Calculations on a (010)-oriented surface of InSe in Pnnm (11.1 Å slab) with DFT-PBEsol yield a mean distance to the closest neighbouring atom of 2.715 Å, a film thickness measured between the outermost atomic centers of 8.330 Å and a shortest nearest-neighbor distance of 2.651 Å.
With DFT-PBE, we obtain for a (001)-oriented surface of RuNiGeSi in P2₁/m (6.5 Å slab) a mean distance to the closest neighbouring atom of 2.336 Å, a film thickness measured between the outermost atomic centers of 5.502 Å and a shortest nearest-neighbor distance of 2.287 Å.
Calculations on the (0001) surface of LuOF in R-3m (6.2 Å film) with DFT-r2SCAN yield a mean distance to the closest neighbouring atom of 2.246 Å, a film thickness measured between the outermost atomic centers of 4.487 Å and a shortest nearest-neighbor distance of 2.229 Å.
With DFT-PBEsol, we obtain for the (001) surface of ScInN2 in I41/amd (9.1 Å film) a mean distance to the closest neighbouring atom of 2.209 Å, a film thickness measured between the outermost atomic centers of 6.892 Å and a shortest nearest-neighbor distance of 2.114 Å.
With DFT-PBEsol, we obtain for a (110)-oriented surface of Mn₂CoNi in P4/mmm (4.0 Å slab) a mean distance to the closest neighbouring atom of 2.383 Å, a film thickness measured between the outermost atomic centers of 2.112 Å and a shortest nearest-neighbor distance of 2.377 Å.
With DFT-PBE, we obtain for the (110) surface of rock-salt TiN in Fm-3m (7.5 Å film) a mean distance to the closest neighbouring atom of 2.029 Å, a film thickness measured between the outermost atomic centers of 5.936 Å and a shortest nearest-neighbor distance of 1.984 Å.
Calculations on a (101̄0)-oriented surface of InScS₃ in P6₃/mmc (3.6 Å slab) with DFT-PBE yield a mean distance to the closest neighbouring atom of 2.522 Å, a film thickness measured between the outermost atomic centers of 3.830 Å and a shortest nearest-neighbor distance of 2.384 Å.
With DFT-PBEsol, we obtain for a sheet of Hf2ZrPtS8 a mean distance to the closest neighbouring atom of 2.463 Å, a thickness d from the bottommost to the topmost atom of 2.935 Å, a lattice parameter a of 7.071 Å, a b lattice parameter of 12.29 Å, a mean nearest-neighbour (NN) distance of zirconium for a coordination number of 6 of 2.548 Å and a mean nearest-neighbour (NN) distance of platinum for a coordination number of 6 of 2.425 Å.